According to r2SCAN, an Al atom inserted into amorphous MgAl₂O₄ (q = 0, mean over supercells) (remark: a learned potential made the glass) has a QTAIM charge of Al at the transition state of migration of 0.53 e and a glass strain energy at the top of the migration barrier of 4.09 eV.
According to r²SCAN on r²SCAN+rVV10 geometries, a surface Al atom (bonded to 9 Al, and to Si of the adsorbate; 0.2 Å above the adsorbate-free surface's top heavy atom) beside intact adsorbed SiHCl3 on pristine Al(111) (surface coverage 0.91 nm⁻²) (remark: partly dissociated, with a bond stretched by over 18%; at best metastable, as a reacted form is lower) has a ground-state partial charge on Al from Bader analysis of 0.53 e and a q_Bader(Al) with the core hole (hole charge included) of -1.00 e.
At the r²SCAN on r²SCAN+rVV10 geometries level, a surface Al atom (bonded to F and 3 N; 1.7 Å below the adsorbate-free surface's top heavy atom; one of 3 alike) beside intact adsorbed SiMe3(NMe2) on AlN(0001) with 3/4 ML of F (1 ML = one per top-layer Al atom) (surface coverage 1.00 nm⁻²) (remark: the slab has an unscreened polarization field; a bond of the surface opens) shows a ground-state partial charge on Al from Bader analysis of 2.43 e, a q_Bader(Al) with the core hole (hole charge included) of 2.78 e and a range of initial-state Al 2p3/2 core-level shifts among like atoms (max − min) of 0.24 eV.
According to r2SCAN, an added Al atom (bonded to 3 O at 1.83 to 1.92 Å and 1 Ti at 2.88 Å; 2.8 Å into the orthorhombic Hf0.5Zr0.5O2 from the electrode's outer plane that the polarization points towards) at Al on Zr's site (2.8 Å into the orthorhombic Hf0.5Zr0.5O2 from the electrode's outer plane that the polarization points towards) in a stack of TiN(111)/orthorhombic Hf₀.₅Zr₀.₅O₂/TiN(111) stack (remark: one small model of the interface; the stack's own moments are left out) has a Bader partial charge q of aluminum (ground state) of 1.58 e and a number of electrons gained by the core-ionized atom in bands within ~1 eV of E_F of 0.05.
At the r2SCAN level, an Al atom inserted into amorphous GeSe (net charge +2, mean of per-cell minimum-energy sites) (remark: a learned potential made the glass; charge or spin leaves the guest in some cells) shows a q_Bader(Al) of 2.20 e and a M_tot of 1 Bohr magnetons.
At the r2SCAN level, an oxygen divacancy (Va_O–Va_O) in rhombohedral lanthanum aluminate (charge 0, atom: Al with 4 O at 1.90 to 1.91 Å, 1.9 Å from the defect) (remark: the vacancy's electrons may be shared out unevenly) shows a ground-state q_Bader(Al) of 1.17 e and a shift in the QTAIM atomic charge of Al from its value in the defect-free crystal of -1.35 e.
At the r²SCAN on r²SCAN+rVV10 geometries level, an Al atom (bonded to C and 2 Cl, and to Co of the surface) of intact adsorbed AlMeCl2 on clean CoSi₂(111) with the surface stacking sequence Si/Co/Si (surface coverage 0.91 nm⁻²) (remark: at best metastable, as a reacted form is lower) shows a ground-state partial charge on Al from Bader analysis of 2.17 e, a q_Bader(Al) with the core hole (hole charge included) of 1.56 e and a number of electrons gained by the adsorbate on core-hole formation from Bader analysis, which overestimates the charge transfer of 1.26.
At the r2SCAN level, a substitutional Al impurity at the Si site next to a substitutional B impurity at the Si site (Al_Si–B_Si) in 4H-silicon carbide (4H polytype, charge 0, on the Si site with 4 C at 1.88 to 1.89 Å and the Si site with 4 C at 1.89 to 1.90 Å, atom: Al with 4 C at 1.97 to 2.05 Å, part of the defect) shows a ground-state q_Bader(Al) of 2.29 e.
At the r²SCAN on r²SCAN+rVV10 geometries level, an Al atom (in CH3Al; bonded to C, and to 3 O of the surface) of the adsorbed product of the step O-H* + O-AlMe2* → (O)2AlMe* + CH4 (earlier: AlMe3 monomer binds at O-H and loses Me as CH4) on amorphous Ta₂O₅ surface with OH at an areal density of 4.7 nm⁻² (surface coverage 0.79 nm⁻²) (remark: one small patch, and a learned potential made the glass; the surface is metastable, as it has a lower form; the product may have lower forms) shows a ground-state partial charge on Al from Bader analysis of 2.41 e, a q_Bader(Al) with the core hole (hole charge included) of 2.73 e and a number of electrons gained by the adsorbate on core-hole formation from Bader analysis, which overestimates the charge transfer of 0.38.
According to r²SCAN on r²SCAN+rVV10 geometries, a surface Al atom (bonded to 3 O, and to O of the adsorbate; 0.3 Å above the adsorbate-free surface's top heavy atom) beside intact adsorbed COS on bare α-Al₂O₃ (0001) substrate (surface coverage 0.73 nm⁻²) has a ground-state partial charge on Al from Bader analysis of 2.48 e and a q_Bader(Al) with the core hole (hole charge included) of 2.95 e.
According to r²SCAN on r²SCAN+rVV10 geometries, an Al atom (in C4H10AlO; bonded to O and C, and to 2 W of the surface) of the adsorbed product of the step AlMe2(OiPr) → AlMe(OiPr)* + Me* on bare W(110) (coverage 0.88 per nm²) (remark: the product may have lower forms) has a ground-state partial charge on Al from Bader analysis of 1.78 e, a q_Bader(Al) with the core hole (hole charge included) of 0.96 e and a number of electrons gained by the adsorbate on core-hole formation from Bader analysis, which overestimates the charge transfer of 1.65.